formula  space group  system  method  remark  result  expt.
Sr2Fe3O3S2  Pbam  neutral Sr vacancy, 40-atom cell  DFT (PBEsol)  -  average displacement of first-nearest-neighbor atoms away from the defect site 0.109 angstrom; largest displacement of a host atom 0.200 angstrom  -
Ir2CoZn  R3m  (11-20) surface, 4.0 Å thin film  DFT (r2SCAN)  -  total magnetic moment per atom 0.64 μ_B/atom  -
AGS (AgGaS2)  Pmn2_1  -  SevenNet-0 (machine-learned potential)  -  E_f -0.43 eV/atom  AgGaS2 (I-42d): formation enthalpy = -302.8 kJ/mol, or -0.7846 eV/atom (298 K, EMF)
Sc2Br2Cl  C2/m  -  r²SCAN+D3(BJ)  -  a-axis lattice constant 16.20 angstrom; b-axis length 3.600 angstrom; unit cell dimension c 9.602 angstrom  -
Ca2MoO5  C2  (100) surface, 12.9 Å thin film  HSEsol  -  electron affinity (EA) 2.18 eV  -
Sc6WSi7  C2/c  long dopant–dopant distance  MS-B86bl  doubtful: the average over energy may be far from the value at the Fermi level itself, and can even change the other way  density of states within about 0.4 eV of the Fermi energy 0.472 states/eV per atom  -
ScZrRuFe  F-43m  (110) surface, 4.5 Å thin film  HSE03  -  total magnetic moment per atom 0.47 μ_B/atom  -
RbCa2Cl5  Immm  -  hybrid DFT (HSE06)  -  cell volume per atom 27.7 Å³ per atom  -